{"compound": "distorted 1T-NbTe2", "system": "magnesium on the niobium site (site 2 of 2), 1 in 9", "method": "PET-OMat-S (machine-learned potential)", "substitution energy [eV]": 0.74}
{"compound": "SrSn2Te3", "space_group": "C2/m", "system": "(010) surface, 20.5 Å film", "method": "N12", "electron affinity (EA) [eV]": 4.38}
{"compound": "CoCu4Al5", "space_group": "C2/m, no. 12", "system": "(100) slab, 15.0 Å film", "method": "MACE-MPA-0 (machine-learned potential)", "specific surface energy [J m⁻²]": 1.53}
{"compound": "PtCu2", "space_group": "I41/amd", "method": "HSE12s", "computed band gap [eV]": 0.00}
{"compound": "Sr2OPo", "space_group": "P4/nmm", "system": "(001) surface, 9.5 Å film", "method": "rev-vdW-DF2", "electron affinity (EA) [eV]": 2.51}
{"compound": "CaAu2In2", "system": "(100) film, about 9 Å thick (on the ordered crystal's own axes), with Si for the outermost In", "method": "r²SCAN", "work function Φ [eV]": 3.71}
{"compound": "V3C", "space_group": "Pmmn, no. 59", "system": "(100) slab, 4.1 Å film", "method": "HSE", "density of states N(E) averaged over approximately E_F ± 0.2 eV [states/eV per atom]": 0.777}
{"compound": "MnCo5Ga4", "space_group": "P4/mmm", "system": "(110) surface, 8.0 Å film", "method": "HSE", "remark": "doubtful", "work function Φ [eV]": 4.42}
{"compound": "polar orthorhombic HfO2", "space_group": "Pca21, no. 29", "system": "(110) slab, 10.9 Å film", "method": "HISS", "E_vac − E_VBM [eV]": 7.20}
{"compound": "β-GaS", "space_group": "P63/mmc, no. 194", "system": "rhenium on the gallium site, 1 in 16", "method": "rev-vdW-DF2", "remark": "doubtful: the moment doesn't fit the electron count, so bands are partly filled on this k-mesh", "total spin moment per cell [Bohr magnetons]": 1.124, "highest spin magnetic moment among all atomic sites [Bohr magnetons]": 0.716}
{"compound": "Zr3O", "space_group": "P6322, no. 182", "method": "BEEF-vdW", "remark": "doubtful: it includes the strain energy of another functional's geometry", "formation energy from the elements [eV per atom]": -1.39}
{"compound": "Ba2Sr2Zn", "system": "(001) surface slab, about 13 Å thick (on the ordered crystal's own axes)", "method": "r²SCAN", "work function Φ [eV]": 2.80}
{"compound": "Ti2ZnSn", "space_group": "P4/mmm, no. 123", "system": "aluminum on the tin site, 1 in 8", "method": "r2SCAN+SOC", "substitution energy [eV]": -0.11}
{"compound": "NiAs-type SnCu", "space_group": "P63/mmc, no. 194", "system": "antimony on the tin site, 1 in 16", "method": "AM05", "remark": "doubtful: it includes the strain energy of another functional's geometry", "substitution energy [eV]": 0.11}
{"compound": "Sc2Te3", "space_group": "Fddd", "system": "(100) surface, 8.1 Å film", "method": "HSE", "E_vac − E_VBM [eV]": 5.38}
{"compound": "Ba2SrFeSn2O9", "space_group": "P3m1, no. 156", "method": "HISS", "average volume per atom [A^3/atom]": 13.0}
{"compound": "Pd3Au", "space_group": "I4/mmm, no. 139", "system": "(100) slab, 3.9 Å film", "method": "HSE", "work function Φ [eV]": 5.12}
{"compound": "L12 CrPt3", "system": "palladium on the chromium site, 25% Pd", "method": "PBEsol+DMFT", "maximum long-time d-shell magnetic moment in the paramagnetic phase [Bohr magnetons]": 3.439, "maximum equal-time d-shell moment [Bohr magnetons]": 3.704}
{"compound": "Ag3CuIn3", "space_group": "P63/mmc", "method": "PET-OMAD-S (machine-learned potential)", "Voigt–Reuss–Hill shear modulus [GPa]": 14.17, "Hill-averaged Young's modulus [GPa]": 39.89, "second-order elastic constant C11 [GPa]": 79.49, "second-order elastic constant C12 [GPa]": 58.27, "second-order elastic constant C13 [GPa]": 69.49, "second-order elastic constant C33 [GPa]": 117.2}
{"compound": "In2Si2O7", "space_group": "Fd-3m", "system": "Te substituting for In, 1 in 8", "method": "BEEF-vdW", "remark": "doubtful: it includes the strain energy of another functional's geometry", "substitution energy [eV]": 4.29}
{"compound": "ZrAgAl", "space_group": "I4mm, no. 107", "method": "GGA-PBEsol", "average volume per atom [A^3/atom]": 17.8}
{"compound": "Sc3Pt2Au", "space_group": "P4/mmm, no. 123", "system": "copper on the platinum site, 1 in 8", "method": "GGA-PBEsol", "density of states N(E) averaged over approximately E_F ± 0.4 eV [states/eV per atom]": 0.682}
{"compound": "Ag9ZnIn2", "space_group": "P4/mmm, no. 123", "system": "tin on the indium site, 1 in 4", "method": "r²SCAN", "unit-cell parameter a [Å]": 4.220, "length of lattice vector c [Å]": 12.00, "average distance from the dopant site to its 12 nearest neighbors [Å]": 2.970, "relative variation of the volume per atom [%]": 0.472}
{"compound": "Zn2GeSe4", "space_group": "I-42d, no. 122", "method": "HSE", "average volume per atom [A^3/atom]": 24.1}
{"compound": "MnFe2Al3", "space_group": "P4/mmm, no. 123", "method": "PET-OMat-S (machine-learned potential)", "average volume per atom [A^3/atom]": 12.2}
{"compound": "TiNiCu2", "system": "(001) surface slab, about 10 Å thick ({001} on the underlying tetragonal axes)", "method": "SOGGA", "density of states N(E) averaged over approximately E_F ± 0.2 eV [states/eV per atom]": 0.702}
{"compound": "ZrAg3S4", "space_group": "P-43m", "system": "neutral S vacancy, 32-atom cell, from the pure elements", "method": "SevenNet-0 (machine-learned potential)", "E_form [eV]": 1.04}
{"compound": "CaNi4Ga8", "space_group": "C2/m, no. 12", "system": "cadmium on the gallium site (site 3 of 4), 1 in 16", "method": "HISS", "density of states N(E) averaged over approximately E_F ± 0.4 eV [states/eV per atom]": 0.257}
{"compound": "argutite (GeO2)", "system": "fluorine on the oxygen site, 25% F", "method": "WC", "computed HOMO-LUMO energy gap ΔE_HL [eV]": 0.000}
{"compound": "Na2LiRhH6", "space_group": "Fm-3m, no. 225", "system": "(110) slab, 5.1 Å film", "method": "r²SCAN", "specific surface energy [J m⁻²]": 0.58}
{"compound": "Nb8Sn", "space_group": "I4/mmm", "method": "MACE-MPA-0 (machine-learned potential)", "remark": "without LO-TO splitting", "ω_max(Γ) [cm⁻¹]": 207}
{"compound": "GaB2As2Sb", "space_group": "Cm", "method": "r2SCAN+SOC", "remark": "doubtful: the average over energy may be far from the value at the Fermi level itself, and can even change the other way", "density of states N(E) averaged over approximately E_F ± 0.4 eV [states/eV per atom]": 0.083}